According to PET-OMAD-S (machine-learned potential), ZrMo₂N [No. 129] has a shear modulus (Hill average) of 117.9 GPa, a Young's modulus (Hill average) of 305.1 GPa, an elastic constant C11 of 407.7 GPa, an elastic constant C12 of 175.7 GPa, an elastic constant C13 of 155.6 GPa and an elastic constant C33 of 434.1 GPa. According to PET-OMAD-S (machine-learned potential), Ba₂Ca₂As₂O [No. 139] has a shear modulus (Hill average) of 29.11 GPa, a Young's modulus (Hill average) of 72.14 GPa, an elastic constant C11 of 95.48 GPa, an elastic constant C12 of 35.02 GPa, an elastic constant C13 of 19.65 GPa and an elastic constant C33 of 79.81 GPa. At the MACE-MPA-0 (machine-learned potential) level, NaRbO2 [Imm2] shows a shear modulus (Hill average) of 6.00 GPa, a Young's modulus (Hill average) of 16.62 GPa, a Poisson's ratio (Hill average) of 0.386, a longitudinal speed of sound in a polycrystal of 3.364 km/s, a transverse speed of sound in a polycrystal of 1.452 km/s and an elastic Debye temperature of 178.5 K. According to MACE-MPA-0 (machine-learned potential), Zr₂PdCu [No. 123] has a shear modulus (Hill average) of 24.67 GPa, a Young's modulus (Hill average) of 69.03 GPa, an elastic constant C11 of 129.0 GPa, an elastic constant C12 of 104.2 GPa, an elastic constant C13 of 107.5 GPa and an elastic constant C33 of 127.6 GPa. At the MACE-MPA-0 (machine-learned potential) level, MgAg₅ [No. 216] shows a shear modulus (Hill average) of 23.39 GPa, a Young's modulus (Hill average) of 63.05 GPa, an elastic constant C11 of 90.08 GPa, an elastic constant C12 of 58.43 GPa, an elastic constant C44 of 30.39 GPa and a Poisson's ratio (Hill average) of 0.348. According to MACE-MPA-0 (machine-learned potential), Ti₂TaAl₅ [No. 25] has a shear modulus (Hill average) of 74.41 GPa, a Young's modulus (Hill average) of 189.6 GPa, a Poisson's ratio (Hill average) of 0.274, a longitudinal speed of sound in a polycrystal of 6.695 km/s, a transverse speed of sound in a polycrystal of 3.737 km/s and an elastic Debye temperature of 491.2 K. According to PET-OMAD-S (machine-learned potential), NaCaCdP [No. 216] has a shear modulus (Hill average) of 18.70 GPa, a Young's modulus (Hill average) of 48.27 GPa, an elastic constant C11 of 64.95 GPa, an elastic constant C12 of 25.15 GPa, an elastic constant C44 of 17.94 GPa and a Poisson's ratio (Hill average) of 0.291. At the PET-OMAD-S (machine-learned potential) level, MgCdZnO₃ [No. 11] shows a shear modulus (Hill average) of 58.14 GPa, a Young's modulus (Hill average) of 155.2 GPa, a Poisson's ratio (Hill average) of 0.335, a longitudinal speed of sound in a polycrystal of 6.015 km/s, a transverse speed of sound in a polycrystal of 2.997 km/s and an elastic Debye temperature of 454.4 K. According to PET-OMat-S (machine-learned potential), HfTiW [No. 74] has a shear modulus (Hill average) of 36.38 GPa, a Young's modulus (Hill average) of 100.7 GPa, a Poisson's ratio (Hill average) of 0.384, a longitudinal speed of sound in a polycrystal of 3.954 km/s, a transverse speed of sound in a polycrystal of 1.715 km/s and an elastic Debye temperature of 218.6 K. At the PBEsol level, CsVOBr2Cl2 [C2] shows a shear modulus (Hill average) of 3.57 GPa, a Young's modulus (Hill average) of 9.28 GPa, a highest zone-centre vibration of the computed cell of 1045 cm⁻¹, a Poisson's ratio (Hill average) of 0.299, a longitudinal speed of sound in a polycrystal of 1.891 km/s and a transverse speed of sound in a polycrystal of 1.013 km/s. At the PBEsol level, SrCdO₂ [No. 152] shows a shear modulus (Hill average) of 11.38 GPa, a Young's modulus (Hill average) of 32.64 GPa, an elastic constant C11 of 108.8 GPa, an elastic constant C12 of 96.47 GPa and an elastic constant C13 of 60.01 GPa. At the SevenNet-l3i5 (machine-learned potential) level, ordered Mg₀.₅Cd₀.₅PbN₂ [No. 82] shows a shear modulus (Hill average) of 32.94 GPa, a Young's modulus (Hill average) of 89.11 GPa, an elastic constant C11 of 123.8 GPa, an elastic constant C12 of 88.23 GPa, an elastic constant C13 of 88.60 GPa and an elastic constant C33 of 128.7 GPa. At the r2SCAN level, Sc3Ni2Zn [P4/mmm] shows a shear modulus (Hill average) of 48.35 GPa, a Young's modulus (Hill average) of 125.5 GPa, an elastic constant C11 of 165.4 GPa, an elastic constant C12 of 81.19 GPa, an elastic constant C13 of 69.68 GPa and an elastic constant C33 of 159.5 GPa. According to PBEsol, PbSn₄Te₅ [No. 12] has a shear modulus (Hill average) of 29.36 GPa, a Young's modulus (Hill average) of 72.75 GPa, a Poisson's ratio (Hill average) of 0.239, a longitudinal speed of sound in a polycrystal of 3.510 km/s, a transverse speed of sound in a polycrystal of 2.055 km/s and an elastic Debye temperature of 214.7 K. According to MACE-MPA-0 (machine-learned potential), La₂Ni₂GeP [No. 187] has a shear modulus (Hill average) of 31.70 GPa, a Young's modulus (Hill average) of 84.52 GPa, an elastic constant C11 of 136.0 GPa, an elastic constant C12 of 78.91 GPa, an elastic constant C13 of 51.73 GPa and an elastic constant C33 of 128.4 GPa. According to PET-OMat-S (machine-learned potential), Ir₅Cd [No. 123] has a shear modulus (Hill average) of 119.9 GPa, a Young's modulus (Hill average) of 310.0 GPa, an elastic constant C11 of 481.3 GPa, an elastic constant C12 of 129.1 GPa, an elastic constant C13 of 165.2 GPa and an elastic constant C33 of 373.2 GPa. According to PBEsol, CuBiZrS₄ [No. 74] has a shear modulus (Hill average) of 31.18 GPa, a Young's modulus (Hill average) of 82.37 GPa, a Poisson's ratio (Hill average) of 0.321, a longitudinal speed of sound in a polycrystal of 4.672 km/s, a transverse speed of sound in a polycrystal of 2.400 km/s and an elastic Debye temperature of 287.5 K. According to PET-OMat-S (machine-learned potential), W₅Cu [No. 65] has a shear modulus (Hill average) of 84.73 GPa, a Young's modulus (Hill average) of 228.7 GPa, a Poisson's ratio (Hill average) of 0.349, a longitudinal speed of sound in a polycrystal of 4.595 km/s, a transverse speed of sound in a polycrystal of 2.210 km/s and an elastic Debye temperature of 295.6 K. According to PET-OMAD-S (machine-learned potential), GaBP₂ [No. 115] has a shear modulus (Hill average) of 70.87 GPa, a Young's modulus (Hill average) of 176.3 GPa, an elastic constant C11 of 218.3 GPa, an elastic constant C12 of 46.18 GPa, an elastic constant C13 of 74.80 GPa and an elastic constant C33 of 205.5 GPa. At the PET-OMat-S (machine-learned potential) level, MgSnAsP [I212121] shows a shear modulus (Hill average) of 25.45 GPa, a Young's modulus (Hill average) of 65.04 GPa, a Poisson's ratio (Hill average) of 0.278, a longitudinal speed of sound in a polycrystal of 4.650 km/s, a transverse speed of sound in a polycrystal of 2.580 km/s and an elastic Debye temperature of 285.1 K. According to PET-MAD-S 1.6 (machine-learned potential), ScGeS [No. 129] has a shear modulus (Hill average) of 62.04 GPa, a Young's modulus (Hill average) of 154.0 GPa, an elastic constant C11 of 197.0 GPa, an elastic constant C12 of 67.50 GPa, an elastic constant C13 of 51.05 GPa and an elastic constant C33 of 163.9 GPa. At the SevenNet-l3i5 (machine-learned potential) level, Au₂In₂BiSb [No. 160] shows a shear modulus (Hill average) of 5.03 GPa, a Young's modulus (Hill average) of 14.72 GPa, an elastic constant C11 of 76.94 GPa, an elastic constant C12 of 63.87 GPa, an elastic constant C13 of 62.31 GPa and an elastic constant C33 of 79.11 GPa. According to PBEsol, ordered Cd₀.₂Zn₀.₈S₀.₈Te₀.₂ [No. 160] has a shear modulus (Hill average) of 27.11 GPa, a Young's modulus (Hill average) of 71.53 GPa, an elastic constant C11 of 103.1 GPa, an elastic constant C12 of 48.77 GPa, an elastic constant C13 of 41.38 GPa and an elastic constant C33 of 126.0 GPa. At the PET-OMat-S (machine-learned potential) level, LaY3GePTe2 [Pm] shows a shear modulus (Hill average) of 37.28 GPa, a Young's modulus (Hill average) of 93.36 GPa, a highest zone-centre vibration of the computed cell of 258.6 cm⁻¹, an energy of mixing from La4GePTe2 and Y4GePTe2 in the P2/m structure of 4.585 meV/atom, a Poisson's ratio (Hill average) of 0.252 and a longitudinal speed of sound in a polycrystal of 4.456 km/s.